formula, space group, system, method, remark, result
alpha-quartz SiO2, -, "Hg replacing Si (Hg_Si), charge -1, spin 1/2, about C2 symmetry, nucleus: O with 1 Si at 1.58 Å and 1 Hg at 2.20 Å, 2.2 Å from the atom with the most spin, mean of 2 alike", r²SCAN on HSE06 geometries, in a test radical the isotropic part was over 25% off the all-electron value, isotropic hyperfine interaction with the oxygen-17 nucleus -36.7 MHz; A_dip(¹⁷O) (A∥ = A_iso + 2A_dip) -36.3 MHz
gaseous [CuI]2, -, name: copper monoiodide dimer, binary-encounter-Bethe (BEB) theory on Hartree-Fock orbitals with an ωB97M-V threshold, not checked against measurements, Maxwellian-averaged ionization rate coefficient at an electron temperature of 2 eV 7.1e-16 m³/s
F⁻-mediated splitting of Si(OH)F2-OSiH3 (SiO2 model cluster) at its Si–O bond under aqueous conditions, -, "associative pathway, 4 additional explicit waters, etchant concentration 1 mol/L", PBE0-D3(BJ)/SMD//B3LYP-D4, "this method missed its lab check; in ωB97M-V/SMD it lies below a neighboring minimum, so is no barrier from that side", Gibbs free energy of the fourth transition state (H transfer) relative to the separated reactants at 25 °C 43.4 kJ/mol
the gas-phase protolysis SiI2(CH3)(N(CH3)2) + HI → SiI3N(CH3)2 + CH4, -, -, r²SCAN-D4//ωB97X-D3(BJ), the same calculation in ωB97M-V missed its lab check on activation energies, activation enthalpy at 298 K relative to the separated reactants on the singlet surface 175.1 kJ/mol
aqueous deprotonation reaction [GeCl(H2O)2]⁺ → [GeCl(OH)(H2O)] + H⁺, -, -, PBE0-D3(BJ)/SMD//B3LYP-D4 with 12 explicit outer waters, the same calculation in ωB97M-V/SMD missed its lab check; the method's mean absolute error on like measurements is 2.2 log units, −log Ka at 25 °C 1.2
pristine rutile SnO2(110), -, "etch step *SnCl2 + HCl(g) → *SnCl2-Cl + H (on 1 O) (HCl splitting its H-Cl bond; once the site has reacted with 2 HCl), computational cell spanning 1.29 nm² in the surface plane", HSE06-D3(BJ)//r²SCAN+rVV10, sensitive to the slab's thickness, theoretical energy gap Eg of the thin slab with its surface states prior to the reaction 2.15 eV; slab HOMO energy vs. vacuum before the reaction step -8.31 eV; slab LUMO energy vs. vacuum before the reaction step -6.16 eV
wurtzite-phase Al0.67Sc0.33N (0001) layer between two grounded Ru (0001) contacts, -, "8 cation planes thick, ordered alloy with zigzag chains of the rarer cation, hcp Ru strained to fit the film, abrupt single-domain model, with 1 N added for each outermost cation at its top interface", TASK on r²SCAN+rVV10 geometries, not checked against measurements, "ΦBn(P↑) − ΦBn(P↓), averaged over both interfaces -0.33 eV"
diamond (C), -, "As–C defect pair (As_C–C_i), charge 0, spin 1/2, about Cs symmetry, nucleus: C with 3 C at 1.40 to 1.45 Å and 1 As at 1.81 Å, 1.4 Å from the atom with the most spin", HSE06 hybrid DFT, its atoms moved far from the named sites, A_iso(¹³C) -29.1 MHz; axial component b of the carbon-13 hyperfine tensor (A∥ = a + 2b) -1.38 MHz; ∫(ρ↑ − ρ↓) dV over the atom's Voronoi cell 0.000 electrons; net s-electron spin within the atom's projector augmented-wave sphere -0.004 electrons; Np↑ − Np↓ in the atom's PAW sphere -0.018 electrons
O vacancy near the interface of HfO2/SiO2 on Si(001) (model 2), -, "4.6 Å into the amorphous HfO2 from interface 3, the second interface of SiO2 with HfO2, at a site bonded to 3 Hf, Fermi level at the VBM of Si, against O2 molecules", r2SCAN meta-GGA, one site in one model; not checked against measurements, E_form(q = 0) 7.02 eV
gaseous SiMe3(acac), -, name: (acetylacetonato)trimethylsilane, binary-encounter-Bethe (BEB) theory on G0W0 levels//ωB97X-D3(BJ), not checked against measurements, electron energy at the ionization cross section maximum 76 eV
polar orthorhombic (Pca21) Hf0.5Zr0.5O2, -, "clamped to the polar phase's (101) plane at +1% biaxial strain, in its own lowest orientation, one quasi-random Hf16Zr16O64 cell", r2SCAN meta-GGA, not checked against measurements, energy above the polar Pca2_1 film 0.0 meV per formula unit
"EtOH adsorbed on AlN(10-10), with one NH2 on each top Al and one H on each top N", -, "undissociated, 1.08 molecules/nm²", r²SCAN+rVV10, not checked against measurements, E_ads (negative for stable adsorption) -0.65 eV
"hydroxylated α-Al2O3(0001), with 5.1 terminal OH and 5.1 bridging OH per nm²", -, "etch step *Al + *OH + HCl(g) → *Al-Cl + H2O(g) (HCl turning OH into H2O), 1.37 nm² cell", r²SCAN+rVV10, -, ZPE(separated products) − ZPE(separated reactants) 0.06 eV
zircon-type ZrSiO4, -, "F–vacancy defect pair (F_O–V_O), charge state +3", r2SCAN meta-GGA, -, "Bader charge on a single O atom at 3.2 Å from the defect centre, the higher of 2 distinct values there -1.48 e; q_Bader(O) averaged over 2 atoms 3.3 Å from the defect center -1.48 e; Bader charge on a single O atom at 3.5 Å from the defect centre -1.48 e; q_Bader(Si) averaged over 2 atoms 3.6 Å from the defect center 3.18 e; Bader charge on a single Zr atom at 3.7 Å from the defect centre 2.77 e; Bader charge on a single Zr atom at 3.8 Å from the defect centre 2.72 e"
gaseous AsFBr, -, name: bromofluoroarsenic, binary-encounter-Bethe (BEB) theory on G0W0 levels//ωB97X-D3(BJ), not checked against measurements, electron energy at the ionization cross section maximum 70 eV
"initially bare ZrN(100), after adsorbing 19.1 S per nm²", -, "reaction S(g) → S(surface), 0.84 nm² cell", rev-vdW-DF2//r²SCAN+rVV10, "not checked against measurements; a rebuilt layer, which a real surface needn't reach; the slab may be too thin", average reaction energy from zero to this coverage -3.72 eV
hexagonal La2O3, P-3m1, "interstitial O next to interstitial O, charge -1, spin 1/2, about C1 symmetry, nucleus: O with 4 La at 2.34 to 2.41 Å and 2 O at 2.41 to 2.56 Å, 2.41 Å from the atom with the most spin", r²SCAN on HSE06 geometries, this charge is never the stable one, quadrupolar coupling constant χ of oxygen-17 -1.32 MHz; ∫(ρ↑ − ρ↓) dV over the atom's Voronoi cell 0.142 electrons
CH3CH(CH3)OH adsorbed on Ru(0001) precovered with 1.3 dmbd per nm², -, "1.59 nm² cell, dmbd: 2,3-dimethylbutadiene", rev-vdW-DF2, this method missed its lab check on clean surfaces; the clean surface's cell may differ in width, change in adsorption energy relative to the clean surface (positive = weaker binding) 0.10 eV
amorphous phase of In-Ga-Zn-O with 10:1:1 cation stoichiometry, -, "In atom (bonded to 4 O; to 5 O without the defect; 2.43 Å from the defect) at an O vacancy (charge 0; the missing O was bonded to 4 In; nearest metals In at 1.8 Å, In at 2.0 Å, In at 2.4 Å, In at 2.7 Å and In at 3.9 Å)", r2SCAN meta-GGA, not checked against measurements; a learned potential made the glass; with the core hole its sign may differ, "initial-state In 1s binding energy relative to the average for indium in the defect-free film 0.51 eV; In 1s binding energy shift in the initial-state approximation, relative to the same atom without the defect 0.51 eV"
hydroxylated (-111) surface of monoclinic HfO2 with 2.3 terminal and 2.3 bridging OH groups per nm², -, "N atom (in C8H20N2OTa; bonded to 2 C and Ta) of the adsorbed product of the step O-Ta(NtBu)(NEt2)2* + H2O → O-Ta(NtBu)(NEt2)(OH)* + HNEt2 (earlier: Ta(NtBu)(NEt2)3 binds at O-H and loses NEt2 as HNEt2), surface coverage 0.76 nm⁻²", PBEsol ΔSCF on r²SCAN+rVV10 geometries, "its lab check passed, but had no case like this; the product may have lower forms", binding energy Eb of the nitrogen 1s level with respect to the vacuum level of the surface without adsorbates (calibrated to one measured line) 403.34 eV
an extra N atom in amorphous TaC, -, "in one cell, at the most stable site, with nearby atoms Ta 2.08, Ta 2.15, Ta 2.16, Ta 2.26, Ta 2.39 Å away", r2SCAN meta-GGA, a learned potential made the glass, "vibrational frequency ν_min of N (lowest of 3 modes, fixed host) 378 cm⁻¹; frequency of the second-lowest of the three nitrogen vibrational modes with the host held fixed 498 cm⁻¹; N vib. freq. (highest of 3, fixed host) 607 cm⁻¹"
NbSi2, P6222, "Os on Si's site, rich limits set by the pure elements or spontaneous vacancies, ignoring other compounds", r2SCAN meta-GGA, not checked against measurements, heat of solution of bulk osmium at the Nb-rich limit 1.54 eV; heat of solution of bulk osmium at the Si-rich limit 2.34 eV
WC, "P-6m2, No. 187", diffusion of interstitial Fe, r2SCAN meta-GGA, -, QTAIM (Bader) net atomic charge of Fe at the saddle point -0.11 e; transition-state iron magnetic moment 1.19 μB; defect relaxation volume in the saddle-point configuration 12.9 Å³; closest Fe-C contact in the saddle-point configuration 1.86 Å; closest Fe-W contact in the saddle-point configuration 2.28 Å
"S-segregated Ru(0001)/wz-AlN(000-1) coincidence interface, N-terminated", -, "solute on the most open Ru site, one per 0.76 nm², 4:3 cell match, 30° rotation, AlN strain 0.5% and 0.5%", r2SCAN meta-GGA, "not checked against measurements; an idealized interface, with no sites tried inside the AlN", "ΔE_seg (bulk Ru substitutional reference, negative = exothermic segregation) -2.38 eV"
cubic In2O3, -, "Ga–N defect pair (Ga_In–N_O), charge +1, on the In site with 6 O at 2.13 to 2.23 Å, atom: O with 1 N at 1.56 Å and 2 In at 2.23 to 2.26 Å, 1.6 Å from the defect", PBEsol ΔSCF on r²SCAN geometries, such values missed their lab check, O 1s core-level shift relative to the perfect crystal 1.39 eV
luzonite Ga0.75Al0.25As, -, "Au replacing Al (Au_Al), ordered alloy", G0W0 from r²SCAN + r²SCAN relaxation energies, "not converged with the cell's size; spin-orbit coupling matters here, and is left out; less sure for a partly filled d or f shell; a lower state may be missing; not checked against measurements", acceptor level (−/0) above Ev 0.55 eV
tetragonal (P42/nmc) ZrO2, -, "clamped to the polar phase's (101) plane at -3% biaxial strain, in its own lowest orientation", HSE06 on r²SCAN+rVV10 geometries, the same calculation in r2SCAN+rVV10 missed its lab check, energy above the polar Pca2_1 film 20.2 meV per formula unit
clean copper (100) surface, -, "ordered monolayer of the carboxylic acid C8H8O2 (R-COOH → RCOO* + ½ H2, R = benzyl), coverage 5.26 molecules nm⁻², 2 per surface cell", r²SCAN+rVV10 on rev-vdW-DF2 geometries, not checked against measurements, grafting energy per molecule from the vapour onto the ungrafted surface (favourable when negative) -1.47 eV; surface work function prior to functionalisation 4.66 eV
ordered Mg0.5Zn0.5Se, "P-4m2, No. 115", "Te replacing Se (Te_Se), ordered alloy", HSE06 hybrid DFT, a charge may not be stable; the host's gap may be too narrow, transition level (0/2+) above Ev 0.04 eV; transition level (0/2+) below Ec 2.91 eV
intermediate state in Ge-O bond cleavage by OH⁻(aq) in GeO2 represented by the cluster Ge(OGeH3)2(OH)-OGeH3, -, "3 further explicit waters, etchant at 1 mol/L, associative path; at this point: adduct", ωB97M-V/SMD//B3LYP-D4, -, WBI of the Ge–O bond to the leaving group 0.67; IAO partial charge of the central Ge 1.68 e; IAO charge q(O) of the leaving atom -0.93 e
"TaN(100) slab (cubic polymorph), initially bare, with O surface coverage of 10.4 atoms per square nanometre", -, "reaction O(g) → O(surface), simulation cell with a 0.77 nm² cross-section parallel to the surface", r²SCAN+rVV10, "not checked against measurements; a lower structure may exist; a rebuilt layer, which a real surface needn't reach; r2SCAN+rVV10's magnetism here may be an artefact; the slab may be too thin; the starting surface has a lower form", average reaction energy from zero to this coverage -7.39 eV
4H-SiC, -, "S–Ti defect pair (S_C–Ti_Si), ground-state structure at each charge state q", HSE06 hybrid DFT, not checked against measurements, "ε(+2/+1) − E_VBM at ΔV/V = -1.5% (hydrostatic) 1.945 eV; ε(+2/+1) − E_VBM at ΔV/V = +1.5% (hydrostatic) 1.884 eV; (+2/+1) charge transition level above the VBM at -2% biaxial strain in the (001) plane 1.867 eV; (+2/+1) charge transition level above the VBM at +2% biaxial strain in the (001) plane 1.771 eV; CTL (+2/+1) from the valence band edge at -1% strain, [100] uniaxial loading, most favourable orientation 1.842 eV; CTL (+2/+1) from the valence band edge at +1% strain, [100] uniaxial loading, most favourable orientation 1.858 eV"